r2SCAN+rVV10 run on amorphous Si2N2O with 1.7 NH2, 3.4 OH and 3.4 NH per nm², etch step (*O)SiF3 + HF(g) → *OH + SiF4(g) (HF breaking the last Si-O back bond; once the site has reacted with 2 HF; the site also has a dative bond to *NH2), at the Si that starts bonded to F at 1.64, F at 1.64, F at 1.67, N at 1.75 and O at 1.77 Å, whose 1.77 Å bond breaks, 1.18 nm² cell (remark: one patch of a glass that a learned potential made; one site of one small amorphous model; the reference surface relaxed to a lower form; the surface is metastable, as it has a lower form) finished: slab HOMO energy vs. vacuum before the reaction step = -6.08 eV, lowest unoccupied orbital energy of the initial slab on the absolute vacuum scale = -1.62 eV
r2SCAN meta-GGA run on a-InGaZnO4 cooled at a rate of 3 × 10¹² K/s, O atom (bonded to 3 In and 1 Zn; 2.94 Å from the defect) at an O vacancy holding two H (charge 0; as two H on metals; the missing O was bonded to 3 In and 1 Zn; nearest metals Zn at 1.9 Å, In at 2.2 Å, In at 2.2 Å, In at 2.3 Å and Ga at 3.1 Å) (remark: such values missed their lab check; a learned potential made the glass) finished: NQCC C_Q for ¹⁷O = 2.07 MHz, electric field gradient asymmetry parameter = 0.31
ωB97M-V/SMD//B3LYP-D4 run on first transition state in the aqueous cleavage of the Hf-O bond of HfF3-OSi(OH)3 (a cluster model of a silicate of Hf) by H2O2 (keeping its O-O bond), 3 further explicit waters, etchant at 1 mol/L, a path on which the metal first binds the new group; at this point: Hf-O forms finished: Hf-O Wiberg bond order (bond to the leaving group) = 0.65, IAO atomic charge at the Hf centre = 1.85 e, IAO atomic charge on the departing O atom = -0.99 e, Hf-O WBO (bond being formed) = 0.12
HSE06 hybrid DFT run on NaCl-type LuBi, DFT-r2SCAN optimised crystal structure (remark: without dispersion, so weakly bound layers or chains may lie too far apart) finished: resistivity–mean free path product, constant-λ approximation = 80.1 ×10⁻¹⁶ Ω m²
GGA-PBEsol run on Ag_4/Si(100)-p(2×2), clean, asymmetric dimers, best structure from the search, no reaction with the substrate (remark: the same calculation in r2SCAN+rVV10 missed its lab check; may include a change of the surface itself) finished: per-atom dissociation energy of the supported cluster into isolated adatoms = 0.26 eV, E_detach (one atom to an isolated adatom) = 0.68 eV
transition-state theory on HSE06-D3(BJ)//r2SCAN+rVV10 run on amorphous SiO2 with 4.1 OH per nm², reaction O-H* + MoCl5 → O-MoCl4* + HCl at a full inhibitor layer of 1,3-diisopropylimidazol-2-ylidene (bound by IiPr + H* → C9H17N2*; 0.7 per nm²), 1.45 nm² cell, gas at 10 Pa (remark: not checked against measurements; one patch of a glass that a learned potential made; the slab has a lower form; with estimated vibrations) finished: Ea,des of the gaseous product at 400 °C (Arrhenius) = 0.48 eV, log10[k_des(product) (s⁻¹)] at 400 °C = 10.8
r2SCAN+rVV10 with HSE06 band edges run on 2H-WSe2 in P6_3/mmc, No. 194, Be substituting for W, Δμi = 0 for all elements, relative to the elemental phases (remark: a lower state may be missing; not checked against measurements) finished: defect formation energy E^f for a mid-gap Fermi level = 3.60 eV, thermodynamically stable charge state at EF = E_VBM + Eg/2 = -1 e
DFT-LDA run on polar orthorhombic ZrO2 (space group 29) with a cation-site Ce fraction of 6.25%, (001) film, -3% biaxial strain, Zr30Ce2O64 SQS cell, homogeneous polarization switching via Pbcm with O crossing the cation planes (remark: not checked against measurements) finished: ΔEsw (switching barrier) = 97.1 meV per formula unit, reaction energy of polarization switching, E_final − E_initial, without dopant rearrangement = -0.2 meV per formula unit, ferroelectric polarization Ps along c, half of the total reversal 2P_s = 68.7 μC cm⁻²